Simulation summary

When a neutral Pt-site vacancy (next to 1 S and 5 Se) in monoclinic TaPt₂S₂Se₄ [Cm, monoclinic] (27 atoms per supercell, pure elements as reference) is calculated with HSE06+D3(BJ) (remark: doubtful: it includes the strain energy of another functional's geometry), the defect formation enthalpy ΔHf is 1.98 eV.
When a neutral Se self-interstitial in orthorhombic W₂TiMoSe₈ [Pmm2, orthorhombic] (24 atoms per supercell, pure elements as reference) is calculated with rVV10 (remark: doubtful: the cells may differ in a second way, such as a distortion that only some of them made, so their differences needn't come from the stated change), the defect formation enthalpy ΔHf is 2.75 eV.
We ran PBEsol on a neutral N interstitial in Mg3Y3RhAgCu [P3] (27-atom cell, from the pure elements) and found that its defect formation enthalpy ΔHf is -1.94 eV.
When a neutral Sn-site vacancy in a sheet of MgSnAt₄ (36 atoms per supercell, pure elements as reference) is calculated with PET-MAD-S 1.6 (machine-learned potential), the defect formation enthalpy ΔHf is 1.65 eV.
When a neutral Pt-on-W antisite in monoclinic W₂Mo₇Pt₃ [Pm, monoclinic] (24 atoms per supercell, pure elements as reference) is calculated with HSE06 (remark: doubtful: it includes the strain energy of another functional's geometry), the defect formation enthalpy ΔHf is -1.03 eV.
We ran PBEsol on a neutral O-site vacancy (site 1 of 2) in rhombohedral CaTi₄O₈ [R3̄m, rhombohedral] (26 atoms per supercell, pure elements as reference) and found that its defect formation enthalpy ΔHf is 5.85 eV.
When a neutral Co-on-Nb antisite (next to 1 Co and 7 Mo) in monoclinic Nb₆Mo₅Co [C2/m, monoclinic] (24 atoms per supercell, pure elements as reference) is calculated with PET-OMat-S (machine-learned potential), the defect formation enthalpy ΔHf is 1.41 eV.
When a neutral Zn-on-S antisite (next to 1 Cd and 3 Zn) in monoclinic CdZn₃S₂Te₂ [Pm, monoclinic] (32 atoms per supercell, pure elements as reference) is calculated with PET-OMat-S (machine-learned potential), the defect formation enthalpy ΔHf is 3.31 eV.
We ran r²SCAN on a neutral S vacancy (site 1 of 8) in Cd3HgS4 [P1] (32-atom cell, from the pure elements) and found that its defect formation enthalpy ΔHf is 1.91 eV.
When a neutral Zn-on-Cu antisite (6-fold site) in cubic Cu₅ZnO₈ [F4̄3m, cubic] (28 atoms per supercell, pure elements as reference) is calculated with r2SCAN+D4 (remark: doubtful: it includes the strain energy of another functional's geometry), the defect formation enthalpy ΔHf is -1.17 eV.
We ran r²SCAN on a neutral P-site vacancy (site 2 of 3) in trigonal GaAlPSb [P3m1, trigonal] (48 atoms per supercell, pure elements as reference) (remark: doubtful) and found that its defect formation enthalpy ΔHf is 2.84 eV.
We ran HSE06 on a neutral Ti-site vacancy (11-fold site) in orthorhombic Ti₅Ge₃ [Fmmm, orthorhombic] (32-atom simulation cell, Ti-rich chemical potentials) (remark: doubtful: it includes the strain energy of another functional's geometry) and found that its defect formation enthalpy ΔHf is 2.61 eV.
When the neutral H interstitial in monoclinic MnAlB [C2/m, monoclinic] (36 atoms per supercell, pure elements as reference) is calculated with r²SCAN, the defect formation enthalpy ΔHf is 0.57 eV.
When a neutral Si-on-Rh antisite in tetragonal TiRh₂Si [I4/mmm, tetragonal] (32 atoms per supercell, pure elements as reference) is calculated with BEEF-vdW (remark: doubtful: it includes the strain energy of another functional's geometry), the defect formation enthalpy ΔHf is 2.24 eV.
We ran HSE06 on a neutral Rh-site vacancy in cubic RhPdCuAl [F4̄3m, cubic] (32 atoms per supercell, pure elements as reference) (remark: doubtful: it includes the strain energy of another functional's geometry) and found that its defect formation enthalpy ΔHf is 1.69 eV.
We ran r²SCAN on a neutral Zn-site vacancy in triclinic BaAg₁₀Zn₂ [P1̄, triclinic] (26 atoms per supercell, pure elements as reference) and found that its defect formation enthalpy ΔHf is 0.95 eV.
We ran HSE06 on a neutral Te-on-Ge antisite in monoclinic Ag₂GeTe₃ [Cm, monoclinic] (30 atoms per supercell, pure elements as reference) (remark: doubtful: it includes the strain energy of another functional's geometry) and found that its defect formation enthalpy ΔHf is 0.83 eV.
We ran HSE06 on a neutral Ge-site vacancy in monoclinic Ba₉Ge₄O [C2/m, monoclinic] (28 atoms per supercell, pure elements as reference) (remark: doubtful: it includes the strain energy of another functional's geometry) and found that its defect formation enthalpy ΔHf is 2.32 eV.
We ran BEEF-vdW on a neutral Fe vacancy in Cr2FeRhN [P4/mmm] (30-atom cell, from the pure elements) (remark: doubtful: it includes the strain energy of another functional's geometry) and found that its defect formation enthalpy ΔHf is 0.33 eV.
We ran MS-B86bl on a neutral H interstitial in Hf4NbC2N3 [I4mm] (50-atom cell, from the pure elements) (remark: doubtful: it includes the strain energy of another functional's geometry) and found that its defect formation enthalpy ΔHf is 1.52 eV.
When a neutral Zn-on-Zr antisite in tetragonal Zr₄ZnGa [P4/mcc, tetragonal] (24 atoms per supercell, pure elements as reference) is calculated with PET-OMat-S (machine-learned potential), the defect formation enthalpy ΔHf is 0.78 eV.
When a neutral Ta-on-Nb antisite (site 1 of 3) in TaNb7 [I4/mmm] (32-atom cell, Ta-rich) is calculated with SevenNet-0 (machine-learned potential), the defect formation enthalpy ΔHf is -0.05 eV.
We ran SevenNet-0 (machine-learned potential) on a neutral Mn-on-Ca antisite in CaMn2NAs [Cmcm] (30-atom cell, from the pure elements) and found that its defect formation enthalpy ΔHf is 2.85 eV.
When a neutral Ni-on-Ga antisite in monoclinic La₂Ni₃Ga₂ [P2₁/m, monoclinic] (28 atoms per supercell, pure elements as reference) is calculated with HSE06 (remark: doubtful: it includes the strain energy of another functional's geometry), the defect formation enthalpy ΔHf is 1.09 eV.